DFT results

When Au on Ti's site in amorphous TiB2 (mean over sites) is calculated with PBEsol on r2SCAN geometries (remark: not checked against measurements; a learned potential made the glass; other atoms move most in some hops; some hops don't start from their lowest state; some hops differ from the host atom's; some hops end in hardly any well; sites were chosen for an easy hop of the host's atom), the vacancy-hop activation energy relative to Ti self-diffusion (migration barrier difference minus binding energy) is -1.09 eV.